Simulation summary

N12 gives a Cd-on-Cr substitution (8-fold site) in VCr4Te8 [No. 164] (1-in-8 replacement) a DOS within ~0.4 eV of E_F of 0.610 states/eV per atom, a spin polarisation near the Fermi level of 51.06 %, a net spin magnetisation per cell of 22.39 Bohr magnetons and a maximum local spin moment of 2.752 Bohr magnetons.

r2SCAN+SOC gives a Mg-on-Ca substitution (15-fold site) in Ni12Ca2P7 [No. 174] (1-in-4 replacement) a DOS within ~0.4 eV of E_F of 0.524 states/eV per atom.

LDA gives ZrSnO3 [No. 99] a mean atomic volume of 13.9 A^3/atom.

optB88-vdW gives Bi2Mn2Ca [No. 11] (remark: not the ground state; doubtful: it includes the strain energy of another functional's geometry) a formation energy per atom of -0.04 eV per atom.

PBEsol gives La2CaTe3 [No. 164] a DOS within ~0.4 eV of E_F of 0.503 states/eV per atom.

PBEsol predicts that a neutral Hf vacancy in GaRh2Hf [No. 123] (relative to the pure elements, supercell of 32 atoms) has a defect formation enthalpy ΔH_f of 1.95 eV.

LDA predicts that a (001)-oriented surface of Zr5Te4 [No. 87] (5.7 Å thin film) has a theoretical band gap of 0.00 eV.

PBEsol gives Mg4Rh8Al3Si [Pm-3m] a B_0 of 179 GPa.

HSE06 predicts that TbNaSe2 [No. 166] has a magnetization M of 1.50 μ_B/atom.

r2SCAN gives Si substituting for Ga in In3Ga2Sb5 [Cm] (1 in 6) a length of lattice vector a of 7.790 Å, a lattice constant b of 22.62 Å, a c of 4.547 Å, a mean distance between the dopant and its 4 nearest neighbours of 2.655 Å and a change in cell volume per atom of 0.598 %.

optPBE-vdW predicts that the (11-20) surface of B4P3As [P3m1] (8.1 Å film) has an EA of 4.67 eV.

HSE06 predicts that a S-on-O substitution (site 1 of 4) in ZrPbSc2O6 [No. 31] (1-in-24 replacement) has a substitutional energy of 3.55 eV.

HSE06 gives HgZnO2 [R-3m] a theoretical E_g (direct) of 2.477 eV.

r2SCAN predicts that NiCo2Rh [No. 99] has a length of lattice vector a of 2.573 Å, a c of 7.028 Å, a calculated density of 9.972 g cm⁻³, an average distance from each atom to its closest neighbor of 2.489 Å and a shortest interatomic contact of 2.458 Å.

PBEsol+DMFT gives Ir5VSc2B2 [No. 127] a maximum long-time d-shell magnetic moment in the paramagnetic phase of 0.746 Bohr magnetons and a largest instantaneous d-electron local moment of 1.918 Bohr magnetons.

HSE06 predicts that BiIn2LiS2 [No. 119] has a theoretical band gap of 0.00 eV.

PBEsol gives a thin film exposing the (001) face of Au2Ba3Ge4 (roughly 9 angstroms thick, using the ordered phase's crystallographic axes, outermost barium atoms replaced by calcium) an average distance from each atom to its closest neighbor of 2.742 Å, a thickness between the outermost atoms of 6.517 Å and a distance from a substituted site to the nearest host atom in the film of 3.130 Å.

HSE06 predicts that AlMg2NaSe4 [No. 121] has a length of lattice vector a of 6.242 Å, a c of 10.83 Å, a calculated density of 3.263 g cm⁻³, an average distance from each atom to its closest neighbor of 2.491 Å and a shortest interatomic contact of 2.385 Å.

PET-MAD-S 1.6 (machine-learned potential) predicts that a Ga-on-Ge substitution in GeSi12C [No. 160] (1-in-4 replacement) has a substitutional energy of 0.28 eV.

PBEsol predicts that a Si-on-Al substitution (site 3 of 4) in Al7Rh2Ru5 [No. 10] (1-in-14 replacement) has a substitutional energy of -0.45 eV.

PBEsol predicts that a (100)-oriented surface of HfTlS2Cl [No. 11] (16.0 Å thin film) has a theoretical E_g (direct) of 1.473 eV.

AM05 gives a (10-11)-oriented surface of Mg2CaP2O8 [No. 147] (3.8 Å thin film) a theoretical E_g (direct) of 4.915 eV.

rev-vdW-DF2 predicts that the (100) surface of IrRhCo2 [I-4m2] (7.2 Å film) (remark: doubtful: it includes the strain energy of another functional's geometry) has a γ_surf of 2.94 J/m2.

PBEsol gives Pt2NiCu3 [C2/m] a formation energy per atom of -0.11 eV per atom.